Q: What does DFT (r2SCAN) give for rhombohedral LiCa2Pd3 (R-3m)?
A: The Ca quadrupolar coupling constant C_Q (absolute value) is 0.459 MHz, the highest-frequency Ca NQR line is 0.098 MHz, the principal component of the electric field gradient at the palladium site is 12.0 ×10²¹ V/m², the (V_xx − V_yy)/V_zz at the Pd site is 0.98, the Pd quadrupolar coupling constant C_Q (absolute value) is 192 MHz and the highest-frequency Pd NQR line is 51.0 MHz.

Q: What does r2SCAN+rVV10 give for monoclinic C10H21ClN2O (P21)?
A: The formation energy from the elements is -0.25 eV per atom.